Q: What does HSE06 give for HfMnSb₂(101̄0) surface (#164) (d_slab = 6.9 Å)?
A: The calculated band gap is 0.00 eV.

Q: What does HSEsol give for a (11-20) film of BeRb₄P₂ (around 9 Å in thickness, indices relative to the ordered structure's axes)?
A: The calculated band gap is 0.83 eV.

Task: estimate the HSE06 result for the (100) surface of BaGa (I4/mmm) (11.0 Å film).
Answer: calculated band gap 0.00 eV

Task: estimate the HSE06 result for GaNi₂Ca(112̄0) surface (#194) (d_slab = 10.2 Å).
Answer: calculated band gap 0.00 eV